Computed values

[r2SCAN] Ag(100)|NiO|NiO at +1% strain: work function = 3.75 eV, energy of ordering (ΔE_order) = 85.5 meV, stress in the film = 6.86 N/m, work of separation = 0.944 J m-2
[r2SCAN] NiO/MgO/MgO/Ag(100) under 2% compressive strain: work function = 3.70 eV, energy of ordering (ΔE_order) = 120 meV, work of separation = 0.570 J m-2